Relaxed structures from a DFT study of Sn on Si's site at the C core of the Lomer edge dislocation in SiC (F-43m)

They can include metastable forms and reference structures, such as a clean host or a free molecule. Learned potentials proposed many of the starting structures, and made any amorphous part.

The defect in the dipole's cell (C280Si279Sn, charge +2), relaxed in r2SCAN:
560
Lattice="15.3561 -15.482 -1.5404 15.3562 15.482 1.5401 0 0 12.3218" pbc="T T T"
C 23.546 -3.794 -0.132
Si 15.328 -13.817 0.002
C 16.975 -12.725 0.001
C 13.926 -12.649 0.001
Si 15.753 -9.398 0
Si 18.831 -9.444 0
Si 12.742 -9.322 0.001
Si 9.731 -9.209 0
C 20.432 -8.357 -0.001
C 14.279 -8.267 -0.001
C 17.316 -8.306 -0.001
C 8.188 -8.196 0
C 11.273 -8.209 0
Si 6.648 -5.163 0
Si 9.727 -5.163 0
Si 12.735 -5.076 -0.001
Si 15.73 -4.992 -0.002
Si 18.819 -4.951 -0.002
Si 21.961 -4.905 -0.021
Si 25.13 -4.906 -0.021
C 8.188 -4.178 0
C 5.178 -4.06 0.001
C 11.199 -4.06 -0.001
C 14.162 -3.905 -0.001
C 17.21 -3.858 -0.001
C 20.335 -3.789 0
C 26.755 -3.789 0.002
Si 7.037 -1.043 0
Si 9.339 -1.044 -0.001
Si 4.187 -0.675 0.001
Si 12.187 -0.675 -0.001
Si 1.14 -0.58 0.001
Si 15.235 -0.579 -0.002
Si 18.333 -0.51 -0.004
Si 28.757 -0.509 -0.001
Si 21.486 -0.326 -0.019
Si 25.605 -0.326 -0.017
C 15.081 -14.901 1.542
Si 14.083 -11.562 1.542
Si 17.131 -11.631 1.541
C 18.763 -10.563 1.54
C 15.669 -10.49 1.54
C 12.68 -10.377 1.54
Si 8.187 -7.184 1.54
Si 11.275 -7.189 1.54
Si 14.29 -7.199 1.54
Si 17.328 -7.195 1.539
Si 20.437 -7.207 1.54
Si 23.545 -7.212 1.54
C 6.641 -6.177 1.541
C 9.736 -6.178 1.54
C 12.78 -6.12 1.539
C 15.788 -6.083 1.539
C 18.867 -6.076 1.539
C 21.989 -6.039 1.54
Si 8.188 -3.177 1.54
Si 5.253 -3.019 1.541
Si 11.123 -3.02 1.539
Si 14.03 -2.822 1.539
Si 17.073 -2.758 1.539
Si 20.197 -2.66 1.539
Si 26.895 -2.66 1.541
Sn 23.546 -2.428 1.54
C 9.605 -2.05 1.54
C 6.772 -2.05 1.541
C 3.937 -1.755 1.542
C 12.439 -1.755 1.539
C 15.449 -1.664 1.539
C 18.52 -1.603 1.539
C 28.569 -1.603 1.542
C 21.577 -1.37 1.539
C 25.515 -1.37 1.541
Si 6.245 1.439 1.541
Si 10.129 1.439 1.54
Si 3.06 1.601 1.542
Si 13.315 1.601 1.539
Si 16.404 1.666 1.539
Si 19.423 1.767 1.539
Si 27.667 1.767 1.542
Si 22.256 2.082 1.539
Si 24.834 2.082 1.541
C 8.188 2.408 1.54
C 4.785 2.654 1.541
C 11.591 2.653 1.54
C 14.758 2.756 1.54
C 17.808 2.833 1.54
C 20.703 3.045 1.54
C 26.388 3.045 1.541
C 23.545 3.322 1.54
Si 6.624 5.944 1.54
Si 9.753 5.944 1.54
Si 12.902 6.038 1.54
Si 15.98 6.085 1.54
Si 18.991 6.16 1.539
Si 22.001 6.273 1.54
C 8.189 7.106 1.54
C 11.301 7.125 1.54
C 14.417 7.175 1.541
C 17.454 7.214 1.541
C 20.46 7.273 1.54
Si 18.996 10.408 1.541
Si 12.915 10.531 1.541
Si 16.002 10.491 1.541
C 14.523 11.623 1.542
C 17.57 11.577 1.542
Si 15.326 -13.817 3.084
C 16.974 -12.725 3.081
C 13.925 -12.647 3.084
Si 15.753 -9.398 3.081
Si 18.831 -9.444 3.08
Si 12.742 -9.322 3.081
Si 9.731 -9.209 3.081
C 20.432 -8.357 3.081
C 14.279 -8.267 3.08
C 17.316 -8.306 3.08
C 8.188 -8.196 3.081
C 11.273 -8.209 3.08
Si 6.648 -5.163 3.081
Si 9.727 -5.163 3.08
Si 12.735 -5.076 3.08
Si 15.73 -4.992 3.08
Si 18.819 -4.951 3.08
Si 21.962 -4.905 3.101
Si 25.13 -4.906 3.101
C 8.188 -4.178 3.08
C 5.178 -4.059 3.082
C 11.199 -4.06 3.079
C 14.162 -3.905 3.079
C 17.21 -3.858 3.079
C 20.335 -3.789 3.078
C 26.755 -3.789 3.08
Si 7.037 -1.043 3.081
Si 9.339 -1.044 3.08
Si 4.187 -0.675 3.082
Si 12.187 -0.675 3.079
Si 1.14 -0.58 3.083
Si 15.235 -0.579 3.079
Si 18.333 -0.51 3.081
Si 28.757 -0.509 3.085
Si 21.486 -0.326 3.097
Si 25.604 -0.326 3.1
C 5.906 0.379 3.081
C 10.47 0.379 3.08
C 2.808 0.518 3.082
C 13.568 0.519 3.08
C 16.652 0.582 3.08
C 19.732 0.694 3.09
C 27.358 0.694 3.093
C 22.723 1.068 3.081
C 24.366 1.067 3.083
Si 8.188 3.579 3.081
Si 4.912 3.762 3.081
Si 11.463 3.761 3.08
Si 14.601 3.851 3.08
Si 17.65 3.92 3.08
Si 20.608 4.097 3.08
Si 26.482 4.097 3.082
Si 23.545 4.285 3.081
C 6.598 4.781 3.081
C 9.778 4.781 3.08
C 12.97 4.918 3.081
C 16.064 4.991 3.081
C 19.054 5.105 3.081
C 22.014 5.268 3.08
C 25.076 5.268 3.081
Si 11.298 8.275 3.081
Si 14.406 8.287 3.081
Si 17.442 8.283 3.081
Si 20.457 8.294 3.08
C 9.745 9.442 3.081
C 12.867 9.405 3.082
C 15.945 9.398 3.082
C 18.952 9.362 3.082
Si 14.66 12.724 3.082
Si 17.701 12.66 3.082
C 16.284 13.817 3.082
C 23.546 -3.794 3.212
C 15.072 -14.904 4.622
Si 14.082 -11.562 4.624
Si 17.13 -11.632 4.622
C 18.762 -10.563 4.621
C 15.669 -10.489 4.621
C 12.679 -10.376 4.621
Si 8.187 -7.183 4.621
Si 11.275 -7.189 4.621
Si 14.29 -7.199 4.62
Si 17.327 -7.194 4.62
Si 20.433 -7.214 4.626
Si 23.545 -7.218 4.625
C 6.64 -6.177 4.621
C 9.736 -6.177 4.62
C 12.78 -6.12 4.62
C 15.788 -6.083 4.62
C 18.866 -6.077 4.62
C 21.979 -6.056 4.632
Si 8.188 -3.176 4.621
Si 5.251 -3.019 4.622
Si 11.125 -3.019 4.62
Si 14.036 -2.822 4.619
Si 17.091 -2.759 4.619
Si 20.251 -2.668 4.619
Si 26.84 -2.668 4.621
C 9.606 -2.05 4.62
C 6.771 -2.05 4.621
C 3.933 -1.756 4.622
C 12.443 -1.755 4.619
C 15.459 -1.666 4.619
C 18.552 -1.607 4.618
C 28.537 -1.608 4.621
C 21.76 -1.475 4.616
C 25.33 -1.476 4.618
Si 6.244 1.438 4.621
Si 10.13 1.439 4.62
Si 3.058 1.601 4.622
Si 13.316 1.601 4.62
Si 16.406 1.665 4.621
Si 19.423 1.768 4.626
Si 27.666 1.768 4.63
Si 22.256 2.083 4.621
Si 24.835 2.083 4.624
C 8.188 2.408 4.621
C 4.785 2.654 4.621
C 11.591 2.653 4.62
C 14.759 2.756 4.621
C 17.809 2.834 4.623
C 20.703 3.046 4.622
C 26.388 3.047 4.623
C 23.545 3.322 4.622
Si 6.624 5.944 4.621
Si 9.753 5.944 4.621
Si 12.902 6.038 4.621
Si 15.98 6.085 4.621
Si 18.991 6.161 4.62
Si 22.001 6.274 4.62
C 8.189 7.106 4.621
C 11.301 7.125 4.622
C 14.417 7.175 4.622
C 17.454 7.215 4.622
C 20.46 7.273 4.621
Si 18.996 10.408 4.622
Si 12.915 10.531 4.622
Si 16.002 10.491 4.622
C 14.523 11.623 4.622
C 17.57 11.577 4.622
Si 23.546 -2.561 4.653
Si 15.321 -13.82 6.162
C 13.919 -12.652 6.161
C 16.971 -12.727 6.161
Si 15.753 -9.397 6.161
Si 18.83 -9.446 6.162
Si 12.742 -9.321 6.162
Si 9.731 -9.208 6.161
C 20.43 -8.362 6.163
C 14.279 -8.266 6.16
C 17.316 -8.306 6.16
C 8.188 -8.195 6.161
C 11.273 -8.208 6.161
Si 6.648 -5.162 6.161
Si 9.727 -5.163 6.161
Si 12.736 -5.075 6.16
Si 15.733 -4.991 6.16
Si 18.821 -4.951 6.16
Si 21.965 -4.888 6.165
Si 25.125 -4.888 6.166
C 8.188 -4.178 6.161
C 5.177 -4.059 6.162
C 11.2 -4.059 6.16
C 14.164 -3.904 6.159
C 17.214 -3.859 6.159
C 20.339 -3.791 6.16
C 26.751 -3.792 6.162
C 23.545 -3.698 6.184
Si 7.037 -1.042 6.161
Si 9.339 -1.043 6.16
Si 4.184 -0.676 6.162
Si 12.19 -0.675 6.16
Si 1.133 -0.581 6.163
Si 15.241 -0.581 6.159
Si 18.349 -0.515 6.159
Si 28.74 -0.515 6.163
Si 21.546 -0.367 6.16
Si 25.545 -0.367 6.162
C 5.904 0.379 6.161
C 10.471 0.378 6.16
C 2.804 0.517 6.162
C 13.572 0.517 6.16
C 16.66 0.579 6.16
C 19.756 0.677 6.16
C 27.333 0.676 6.163
C 22.728 1.067 6.16
C 24.361 1.066 6.162
Si 8.188 3.579 6.161
Si 4.912 3.761 6.162
Si 11.464 3.761 6.161
Si 14.602 3.85 6.161
Si 17.651 3.92 6.162
Si 20.608 4.098 6.161
Si 26.482 4.098 6.163
Si 23.545 4.286 6.162
C 6.598 4.78 6.161
C 9.779 4.78 6.161
C 12.97 4.918 6.161
C 16.064 4.992 6.162
C 19.055 5.106 6.162
C 22.014 5.269 6.161
C 25.076 5.269 6.162
Si 11.301 8.267 6.167
Si 14.406 8.288 6.162
Si 17.442 8.284 6.162
Si 20.456 8.294 6.161
C 9.755 9.426 6.173
C 12.867 9.405 6.163
C 15.945 9.398 6.162
C 18.952 9.362 6.162
Si 14.641 12.723 6.162
Si 17.695 12.66 6.162
C 16.273 13.815 6.162
C 15.072 -14.904 7.702
Si 14.082 -11.563 7.7
Si 17.129 -11.633 7.701
C 18.761 -10.566 7.701
C 15.669 -10.49 7.7
C 12.679 -10.376 7.7
Si 8.187 -7.183 7.701
Si 11.275 -7.188 7.701
Si 14.291 -7.199 7.701
Si 17.328 -7.194 7.7
Si 20.435 -7.21 7.701
Si 23.545 -7.214 7.701
C 6.64 -6.177 7.702
C 9.736 -6.177 7.701
C 12.781 -6.119 7.7
C 15.789 -6.083 7.7
C 18.868 -6.076 7.7
C 21.987 -6.043 7.701
Si 8.188 -3.176 7.701
Si 5.25 -3.018 7.702
Si 11.125 -3.019 7.7
Si 14.038 -2.822 7.7
Si 17.094 -2.759 7.7
Si 20.255 -2.669 7.7
Si 26.835 -2.669 7.702
Si 23.546 -2.543 7.701
C 9.606 -2.05 7.7
C 6.771 -2.05 7.702
C 3.932 -1.756 7.702
C 12.444 -1.755 7.7
C 15.462 -1.666 7.7
C 18.557 -1.609 7.7
C 28.532 -1.61 7.703
C 21.77 -1.479 7.7
C 25.32 -1.479 7.702
Si 6.243 1.438 7.701
Si 10.131 1.438 7.7
Si 3.056 1.6 7.702
Si 13.319 1.6 7.7
Si 16.411 1.663 7.699
Si 19.434 1.757 7.699
Si 27.655 1.758 7.703
Si 22.256 2.08 7.7
Si 24.835 2.08 7.702
C 8.188 2.407 7.701
C 4.783 2.653 7.701
C 11.593 2.652 7.7
C 14.762 2.754 7.7
C 17.815 2.829 7.7
C 20.704 3.045 7.7
C 26.386 3.045 7.702
C 23.545 3.32 7.701
Si 6.623 5.941 7.702
Si 9.754 5.941 7.702
Si 12.903 6.036 7.703
Si 15.979 6.085 7.701
Si 18.991 6.161 7.701
Si 22.001 6.275 7.701
C 8.189 7.103 7.703
C 11.304 7.12 7.704
C 14.417 7.175 7.702
C 17.454 7.215 7.702
C 20.46 7.274 7.702
Si 18.995 10.408 7.702
Si 12.912 10.531 7.702
Si 16 10.492 7.702
C 14.519 11.623 7.703
C 17.568 11.577 7.703
Si 15.325 -13.817 9.241
C 16.974 -12.726 9.242
C 13.925 -12.648 9.239
Si 15.753 -9.398 9.241
Si 18.83 -9.447 9.24
Si 12.742 -9.322 9.242
Si 9.731 -9.209 9.241
C 20.43 -8.362 9.238
C 14.279 -8.267 9.24
C 17.316 -8.306 9.24
C 8.188 -8.196 9.241
C 11.273 -8.209 9.241
Si 6.648 -5.162 9.242
Si 9.727 -5.163 9.241
Si 12.736 -5.075 9.24
Si 15.732 -4.991 9.24
Si 18.821 -4.951 9.24
Si 21.965 -4.888 9.236
Si 25.125 -4.888 9.237
C 8.188 -4.178 9.241
C 5.177 -4.059 9.243
C 11.2 -4.059 9.24
C 14.164 -3.904 9.24
C 17.214 -3.859 9.24
C 20.338 -3.791 9.24
C 26.751 -3.792 9.242
C 23.545 -3.698 9.218
Si 7.037 -1.042 9.242
Si 9.339 -1.043 9.241
Si 4.184 -0.676 9.242
Si 12.19 -0.675 9.24
Si 1.133 -0.581 9.243
Si 15.242 -0.581 9.24
Si 18.349 -0.515 9.239
Si 28.74 -0.515 9.243
Si 21.546 -0.367 9.24
Si 25.545 -0.367 9.242
C 5.904 0.379 9.242
C 10.472 0.379 9.241
C 2.804 0.517 9.243
C 13.572 0.517 9.24
C 16.66 0.579 9.24
C 19.756 0.676 9.24
C 27.333 0.676 9.242
C 22.728 1.067 9.24
C 24.361 1.066 9.242
Si 8.188 3.577 9.241
Si 4.911 3.76 9.242
Si 11.465 3.76 9.241
Si 14.603 3.849 9.24
Si 17.651 3.92 9.238
Si 20.608 4.097 9.239
Si 26.482 4.098 9.241
Si 23.545 4.286 9.24
C 6.598 4.778 9.241
C 9.779 4.778 9.241
C 12.972 4.915 9.241
C 16.065 4.991 9.241
C 19.055 5.106 9.241
C 22.014 5.269 9.241
C 25.076 5.269 9.241
Si 11.299 8.272 9.242
Si 14.405 8.288 9.242
Si 17.442 8.284 9.242
Si 20.456 8.295 9.241
C 9.746 9.439 9.242
C 12.865 9.405 9.242
C 15.944 9.399 9.243
C 18.952 9.363 9.243
Si 14.638 12.723 9.243
Si 17.693 12.66 9.243
C 16.27 13.815 9.243
Si 23.546 -2.561 10.749
C 15.081 -14.901 10.782
Si 14.083 -11.563 10.781
Si 17.131 -11.632 10.782
C 18.763 -10.563 10.781
C 15.669 -10.49 10.781
C 12.679 -10.377 10.781
Si 8.187 -7.184 10.782
Si 11.275 -7.189 10.782
Si 14.29 -7.199 10.781
Si 17.327 -7.195 10.78
Si 20.433 -7.214 10.775
Si 23.545 -7.218 10.777
C 6.641 -6.177 10.782
C 9.736 -6.178 10.781
C 12.78 -6.12 10.78
C 15.788 -6.083 10.78
C 18.866 -6.077 10.78
C 21.979 -6.056 10.769
Si 8.188 -3.176 10.781
Si 5.25 -3.018 10.783
Si 11.125 -3.019 10.781
Si 14.036 -2.822 10.78
Si 17.091 -2.759 10.78
Si 20.251 -2.668 10.781
Si 26.84 -2.668 10.783
C 9.606 -2.05 10.781
C 6.771 -2.05 10.782
C 3.933 -1.756 10.783
C 12.443 -1.755 10.781
C 15.46 -1.666 10.78
C 18.552 -1.607 10.781
C 28.537 -1.608 10.784
C 21.76 -1.475 10.784
C 25.33 -1.476 10.786
Si 6.244 1.438 10.782
Si 10.13 1.438 10.781
Si 3.058 1.6 10.782
Si 13.316 1.601 10.78
Si 16.407 1.665 10.778
Si 19.423 1.768 10.772
Si 27.666 1.768 10.776
Si 22.256 2.083 10.778
Si 24.835 2.083 10.78
C 8.188 2.407 10.782
C 4.784 2.653 10.782
C 11.592 2.652 10.781
C 14.759 2.755 10.781
C 17.809 2.834 10.778
C 20.703 3.046 10.779
C 26.388 3.047 10.78
C 23.545 3.322 10.78
Si 6.623 5.941 10.78
Si 9.754 5.941 10.78
Si 12.903 6.035 10.78
Si 15.98 6.084 10.781
Si 18.991 6.161 10.78
Si 22.001 6.274 10.781
C 8.189 7.103 10.779
C 11.304 7.12 10.779
C 14.417 7.175 10.782
C 17.454 7.214 10.782
C 20.46 7.273 10.782
Si 18.995 10.408 10.783
Si 12.912 10.531 10.783
Si 16 10.492 10.783
C 14.519 11.623 10.783
C 17.568 11.577 10.783
C 5.906 0.379 12.323
C 10.47 0.379 12.321
C 2.808 0.518 12.323
C 13.568 0.519 12.321
C 16.652 0.582 12.32
C 19.732 0.694 12.309
C 27.358 0.694 12.312
C 22.723 1.067 12.319
C 24.366 1.067 12.321
Si 8.188 3.579 12.322
Si 4.912 3.761 12.322
Si 11.464 3.761 12.321
Si 14.601 3.85 12.321
Si 17.65 3.92 12.319
Si 20.608 4.097 12.32
Si 26.482 4.097 12.322
Si 23.545 4.285 12.321
C 6.598 4.78 12.322
C 9.778 4.78 12.322
C 12.97 4.918 12.322
C 16.064 4.991 12.322
C 19.054 5.105 12.322
C 22.014 5.268 12.321
C 25.076 5.268 12.322
Si 11.301 8.267 12.316
Si 14.406 8.287 12.322
Si 17.442 8.283 12.322
Si 20.456 8.294 12.322
C 9.755 9.425 12.31
C 12.867 9.404 12.322
C 15.945 9.398 12.323
C 18.952 9.362 12.323
Si 14.641 12.723 12.323
Si 17.695 12.66 12.323
C 16.273 13.815 12.324
